| formula | space group | system | functional | remark | magnetic moment [μB per atom] | observed |
|---|---|---|---|---|---|---|
| Mn₂Co₄AlGe | P4/mmm, No. 123 | +1.5% [001] uniaxial strain | DFT-r2SCAN | - | 1.14 | - |
| FeNi3 | P4/mmm | - | PBEsol+SOC | not the ground state | 0.08 | Fe0.25Ni0.75 (Pm-3m): saturation moment per atom = 1.22 μB (single crystal, 300 K, atomically ordered, volume magnetization) |
| caesium nickel fluoride | Pm3̄m, No. 221 | - | TASK | not the ground state | 0.40 | CsNiF3 (phase not stated): saturation moment per atom = 0.12 μB (4.2 K, not the form ordering near 2.7 K) |
| Cs2KNi2F7 | I4/mmm | - | PBE+U | - | 0.00 | - |